At the r2SCAN, of the electrons alone, at long wavelengths level, orthorhombic Y2TiO5 (space group Pnma) shows a refractive index of 2.031 and a birefringence of 0.044.

At the r2SCAN level, Ca₃Y(BO₃)₃ (space group #38) shows a calculated band gap of 4.94 eV.

At the HSE06 level, BaIn₂Te₄ (space group #97) shows a calculated band gap of 1.60 eV.

At the r2SCAN+rVV10 level, CaCl2-type PtO₂ shows a density of 11.84 g/cm³, an energy above competing phases of -195 meV/atom and a cohesive energy of 4.61 eV/atom. In experiments on PtO2 (phase not stated), the density is 10200 kg/m³ (298 K).

According to r2SCAN, for the best-conducting or the mean polarisation, HfZrNi (space group Fmmm) (remark: above a zero of ε1 at 0.18 eV that is too damped to count) has an energy of the lowest plasmon for the best-conducting or the mean polarisation of 17.72 eV.

According to r2SCAN, Mg₂W₃O₈ (space group #186) has a calculated band gap of 2.14 eV.

At the r2SCAN level, the (10-17) surface of YSnP2 (space group R-3m) shows a surface energy of 0.51 J/m².

According to r2SCAN+rVV10, MgAl₂Te₃Se (space group #160) has a calculated least direct gap of 1.46 eV.